single-silanol-terminated (101) surface of α-cristobalite SiO2 with a hydroxyl density of 4.9 nm⁻², etch step (*O)TiF3 + HF(g) + H2O(g) → *OH + H2O(g) + TiF4(g) (HF breaking the last Ti-O back bond, with H2O as the proton's relay; once the site has reacted with 2 HF; Ti in place of the reacting Si atom; the site also has a dative bond to *OH), periodic slab with a lateral area of 1.63 nm² by RPBE//r²SCAN+rVV10 (remark: r2SCAN+rVV10 missed its lab check on barriers; a higher saddle may lie on the way; the saddle covers only a later part of the step) -> activation barrier (from an intermediate) 0.25 eV, transition-state energy (relative to the separated reactants) -0.02 eV, overall barrier (largest rise from any state to a later one, desorption included) 1.07 eV
clean (100) surface of TiN, reaction Ru(tmm)(CO)3 → Ru(tmm)(CO)2* + CO* (Ru(tmm)(CO)3 = tricarbonyl(trimethylenemethane)ruthenium) at a full inhibitor layer of HCOOH (bound by HCOOH → CHO2* + ½ H2; 5.6 per nm²), less one molecule per cell,, lateral cell area 1.78 nm², under 10 Pa of gas by transition-state theory on rev-vdW-DF2//r²SCAN+rVV10 (remark: not checked against measurements; from a constrained structure, not a true saddle; its electronic state is in doubt; the product can fall back, so it assumes a further step that takes 1 s; the top may be a constrained point on the way into the layer; with estimated vibrations) -> log10 of the net rate per site in s⁻¹, ignoring competing reactions (150 °C) -17.0, log10 of the net rate per site in s⁻¹, ignoring competing reactions (250 °C) -16.3, log10 of the net rate per site in s⁻¹, ignoring competing reactions (350 °C) -15.9
Cu (100), bare, inhibitor layer of (dimethylamino)trimethylsilane (bound by SiMe3(NMe2) → SiC5H14N* + ½ H2), lateral cell area: 1.01 nm² by RPBE//r²SCAN+rVV10 (remark: r2SCAN+rVV10 missed its lab check on layers' densities and losses) -> reaction energy per added molecule (from 0 to 1 per nm²) 1.46 eV
gas-phase reaction TaCl(OiPr)4 → TaCl(OiPr)3 + OiPr by r²SCAN-D4//PBE0-D3(BJ) (remark: not checked against measurements) -> bond dissociation enthalpy at 298 K 424.2 kJ/mol
Si(100)-(2×1) with two H per dimer, one on each dimer atom, reaction Si-H* + MoO2Cl2 → Si-(MoO2Cl2·H)*, lateral cell area: 1.18 nm² by HSE06-D3(BJ)//r²SCAN+rVV10 (remark: not checked against measurements) -> reaction energy (from the separated reactants to the adsorbed products) -0.81 eV
the reaction NiCl* → Ni* + Cl* on Al/Ni-terminated NiAl(110) precovered with 7.5 AlCl per nm², 0.94 nm² cell by rev-vdW-DF2 (remark: this method missed its lab check on clean surfaces' barriers; the layer rearranges into a higher form than its reference, and a lower one may exist; an adsorbed state may be short-lived; the barrier may be far too high, as the top wasn't joined to the reactant; no saddle, as the path falls straight to the products) -> energy of the proposed path's top above the separately adsorbed products 1.30 eV
Al substituting for Sc at the coincidence interface of Al3Sc(111) with N-terminated TiN(111), substituting on the most compressed Sc site, one antisite atom per 0.87 nm², matched at 1:4 surface cells, rotated by 0°, TiN strained by -3.4% and -3.4% by r2SCAN (remark: not checked against measurements; an idealized interface, with no sites tried inside the TiN) -> segregation energy from a substitutional site in bulk Al3Sc (negative if bound) -1.22 eV
dissociation of adsorbed SiCl3N(CH3)2 into adsorbed SiCl2N(CH3)2 and Cl on the Ni/Si-terminated NiSi(111) surface by RPBE//rev-vdW-DF2 (remark: the saddle is mainly another motion than the bond's breaking; the reactant is unbound in this method, so this means little) -> activation barrier from the adsorbed reactant 0.46 eV
one Cl-for-Si substitution 1.5 Å deep in IrSi(011) with Si termination, axis convention b < a < c by BEEF-vdW on rescaled rev-vdW-DF2 geometries (remark: the same calculation in rev-vdW-DF2 missed its lab check on pure metals; metastable, as the impurity lies over 1 eV lower away from the site) -> substitution energy (Cl taken from gaseous HCl minus ½ H2, Si returned to solid Si) 4.21 eV
Si3H8 adsorbed on Co/Si-terminated CoSi(100) by optB88-vdW//rev-vdW-DF2 (remark: the same calculation in rev-vdW-DF2 missed its lab check; an adsorbate has partly split; some starts fell apart, so it may be short-lived) -> adsorption energy (negative if bound) -3.15 eV, formation energy (against SiH4(g) and H2(g)) -2.96 eV
reaction AlH3(N(CH3)3)* → AlH2(N(CH3)3)* + H* on Al/Sc-terminated Al3Sc(111) precovered with 10.3 Sc per nm², simulation cell of 1.16 nm² in the surface plane by harmonic transition-state theory on optB88-vdW//rev-vdW-DF2 (remark: the same calculation in rev-vdW-DF2 missed its lab check on clean surfaces' barriers; it may split as it lands; the saddle has no imaginary mode on a rigid slab; may be too fast, as any rise to the separated fragments isn't counted) -> log10 of the forward rate constant in s⁻¹ (200 °C) 12.1, log10 of the forward rate constant in s⁻¹ (300 °C) 12.3, log10 of the forward rate constant in s⁻¹ (400 °C) 12.4
free-standing (111) slab of polar orthorhombic (Pca21) HfO2 with 2 cation layers, c as polar axis, both surfaces F-substituted, each with 4 × (2 F for one O) per 45 Å², P+ and P− faces as cut by r²SCAN+rVV10 (remark: not checked against measurements; the film left that phase as it relaxed, and what it became depends on the search; the phase may yet survive in DFT) -> mean bond length of F bound to 1 cation (at the polarization's negative face) 1.88 Å, mean Bader charge of F bound to 1 cation (at the polarization's negative face) -0.65 e, mean bond length of F bound to 2 cations (at the polarization's negative face) 2.12 Å, mean Bader charge of F bound to 2 cations (at the polarization's negative face) -0.74 e, mean bond length of F bound to 3 cations (at the polarization's negative face) 2.30 Å, mean Bader charge of F bound to 3 cations (at the polarization's negative face) -0.76 e